DFT results

Formula; Symmetry; Case; Theory; Remark; Formation energy from the elements [eV atom⁻¹]
PtNiSe2; -; sheet; PET-OMat-S (machine-learned potential); doubtful: it includes the strain energy of another functional's geometry; -0.20
Cu2Li2S4Ti; Cm; superlattice, 2/2 stacking; DFT-PBE; -; -0.98